Simulation summary

- ScMnCo4 (space group F-43m): r2SCAN density ρ 7.15 g/cm³
- Ca2Au6Si (space group Fm-3m): r2SCAN (remark: elastically unstable) density ρ 11.7 g/cm³
- GdCu4Ag (space group F-43m): r2SCAN density ρ 9.58 g/cm³
- MnPtO4 (space group I4_1md): r2SCAN+U density ρ 8.63 g/cm³
- Ba2MnPt3Sn4 (space group P-4m2): r2SCAN density ρ 9.38 g/cm³
- Eu3S4 (space group I-43d): r2SCAN density ρ 6.15 g/cm³; vs experimental value: density 6.26 g/cm³ (pycnometry)
- YPd4Cu2Ga (space group R-3m): r2SCAN (remark: elastically unstable) density ρ 9.58 g/cm³
- AuRu2O3F6 (space group Cm): r2SCAN density ρ 5.34 g/cm³
- LaAgO3 (space group R-3c): r2SCAN density ρ 7.26 g/cm³
- CoGe2F6 (space group C2/c): r2SCAN+U density ρ 3.97 g/cm³
- Cu3RhF8 (space group C222): r2SCAN density ρ 4.72 g/cm³
- ScNi2In2 (space group P4/nmm): r2SCAN (remark: elastically unstable) density ρ 7.19 g/cm³
- Fe14GaSi (space group P4/mmm): r2SCAN (remark: elastically unstable) density ρ 7.63 g/cm³
- SrAu5Ge2 (space group Immm): r2SCAN density ρ 12.3 g/cm³
- UIrPt4 (space group F-43m): r2SCAN density ρ 19.5 g/cm³
- Sc2(SO4)3 (space group R-3c): r2SCAN density ρ 2.49 g/cm³; vs experimental value: Sc2(SO4)3 (R-3): density 2.579 g/cm³